Computed values

compound; symmetry; case; functional; E_vac − E_CBM [eV]
CsNa2F3; Immm; (010) surface, 4.6 Å film; r2SCAN+SOC; 0.61